Simulation summary

When an oxygen vacancy defect complexed with a magnesium atom occupying a scandium lattice site in bixbyite scandium(III) oxide (charge +1, on the Sc site with 6 O at 2.08 to 2.16 Å, atom: Mg with 5 O at 2.00 to 2.11 Å, part of the defect) is calculated with HSE06 ΔSCF on r²SCAN geometries (remark: such values missed their lab check, which had only other elements; the frozen core may make Mg's shifts 10 to 20% too large), the ΔEB(Mg 2p) relative to Mg_Sc (q = -1) is 0.46 eV.